DFT results

1. amorphous Ga-Zn oxide (Ga:Zn = 1:5), O atom (bonded to 1 Ga and 2 Zn; 3.12 Å from the defect) at an O vacancy (charge 0; the missing O was bonded to 1 Ga and 3 Zn; nearest metals Zn at 1.3 Å, Zn at 1.6 Å, Zn at 1.8 Å, Ga at 2.3 Å and Zn at 3.3 Å): r2SCAN meta-GGA (remark: such values missed their lab check; a learned potential made the glass) ¹⁷O quadrupole coupling C_Q (eQV_zz/h) 3.66 MHz, quadrupole asymmetry parameter η 0.25
2. C2H6 adsorbed on the Si-terminated (112) surface of tetragonal MoSi2: rev-vdW-DF2 (remark: this method missed its lab check on binding energies) free energy of adsorption with harmonic vibrational contributions at 200 °C and 10 Pa 0.72 eV, free energy of adsorption with harmonic vibrational contributions at 300 °C and 10 Pa 0.90 eV, free energy of adsorption with harmonic vibrational contributions at 400 °C and 10 Pa 1.08 eV
3. InMe3 adsorbed on α-cristobalite SiO2(101) with 4.9 F per nm², coverage 0.61 × 10¹⁴ cm⁻², molecular state: r2SCAN+rVV10 (remark: not checked against measurements) binding energy to the surface (negative if bound) -0.49 eV
4. gaseous ICN, name: cyanogen iodide: CCSD(T)//ωB97X-D3(BJ) (remark: not checked against measurements) E(neutral) − E(anion) with both at the neutral equilibrium geometry 0.08 eV, adiabatic electron affinity Eea 1.58 eV, vertical detachment energy of the anion 3.13 eV
5. diamond cubic Si (Fd-3m, #227), (Mn_i–B_Si) defect complex, charge 0, spin 2, about Cs symmetry, nucleus: Si with 4 Si at 2.36 to 2.41 Å and 1 Mn at 2.76 Å, 2.76 Å from the atom with the most spin: r2SCAN on HSE06 geometries (remark: the isotropic part lacks core polarization) Fermi-contact hyperfine coupling a for silicon-29 -5.58 MHz, axial component b of the ²⁹Si hyperfine tensor (A∥ = a + 2b) -1.68 MHz
6. zinc-doped wurtzite BeO (4.17% of cation sites), σ = 0, monodomain, single SQS configuration, Be46Zn2O48: r2SCAN+rVV10 (remark: not checked against measurements) elastic stiffness coefficient c11 (Voigt notation) 441 GPa, elastic stiffness coefficient c12 (Voigt notation) 130 GPa, elastic stiffness coefficient c13 (Voigt notation) 95 GPa, elastic stiffness coefficient c33 (Voigt notation) 480 GPa, elastic stiffness coefficient c44 (Voigt notation) 138 GPa
7. gas-phase reaction Mo(OtBu)4 → Mo(OtBu)3 + OtBu: PBE0-D3(BJ) (remark: a ground state's spin is unsure) reactant Mo-O distance to the leaving group 1.855 Å, total Wiberg-Mayer bond order to the leaving ligand 0.97, reciprocal of the compliance constant of the bond that breaks 371 N/m, Σq_Bader over the atoms of the leaving ligand, reactant state -0.53 e, electronic dissociation energy with fragments kept at their geometries in the reactant 436 kJ mol⁻¹
8. Sn_Ni in NiSi(111) (Ni/Si-terminated, site depth 1.7 Å), off-site relaxation of Sn, indices for a cell with b < a < c: RPBE on rescaled rev-vdW-DF2 geometries (remark: the same calculation in rev-vdW-DF2 missed its lab check on pure metals; metastable, as the impurity lies over 1 eV lower away from the site; reference state: metastable, as a structure with a displaced host atom lies over 1 eV lower) segregation energy E_seg with respect to the same type of site at a depth of 4.0 Å (negative if this site is favoured) -1.02 eV
9. PdSi (Pnma), 0.2 at.% excess Si: RPBE + dilute-defect thermodynamics (remark: the same calculation in r2SCAN missed its lab check on diffusion in compounds) Q_eff (Si vacancy, ∥ c, 300 °C), formation plus migration 2.40 eV, Ea,eff for Pd_i-mediated diffusion along [001] at 300 °C (formation + migration) 3.95 eV, Ea,eff for Si_i-mediated diffusion along [001] at 300 °C (formation + migration) 2.30 eV
10. Si4O5N2 in non-crystalline form, one CO molecule, site: one cell's bottleneck, ring: 6 Si, 3 N, 3 O, center to nearest atom of undisturbed glass: 2.05 Å, shortest contact: O–O 2.47 Å: transition-state theory on r2SCAN+rVV10 (remark: not checked against measurements; a learned potential made the glass; for the intact gas, which may also react with the glass; uncertain by an order of magnitude or more; a real film may be far more permeable) log10 P at 25 °C for that cell (dilute-gas permeability P in mol/(m·s·Pa)) -37.6, log10 P at 200 °C for that cell (dilute-gas permeability P in mol/(m·s·Pa)) -29.5, log10 P at 400 °C for that cell (dilute-gas permeability P in mol/(m·s·Pa)) -25.3, log10 P at 900 °C for that cell (dilute-gas permeability P in mol/(m·s·Pa)) -21.0
11. W(110) (clean surface), reaction [C2H3O2]* + AlMe3 → Me* + [C2H3O2]AlMe2* (AlMe3 = trimethylaluminium) at a full inhibitor layer of acetic acid (bound by AcOH → C2H3O2* + ½ H2; 7.4 per nm²), 1.48 nm² periodic slab, gas held at 10 Pa: transition-state theory on optB88-vdW//r2SCAN+rVV10 (remark: not checked against measurements; from a constrained structure, not a true saddle; the product can fall back, so it assumes a further step that takes 1 s; the top may be a constrained point on the way into the layer; with estimated vibrations) log10 of the net rate per site in s⁻¹ at 150 °C, ignoring competing reactions -22.5, log10 of the net rate per site in s⁻¹ at 250 °C, ignoring competing reactions -20.8, log10 of the net rate per site in s⁻¹ at 350 °C, ignoring competing reactions -19.8
12. ZnO (P63mc), Co on Zn's site at the inversion domain boundary of the type IDB* on (10-10), charge 0: r2SCAN meta-GGA Q_Bader(Co), site nearest the fault plane 1.28 e, nearest-neighbor distance of Co on the site nearest the fault plane 1.958 Å, Bader charge on Co in the bulk-like region far from the fault 1.28 e, distance between Co and its closest neighboring atom, far from the fault 1.973 Å, relaxation volume far from the fault 0.0 Å³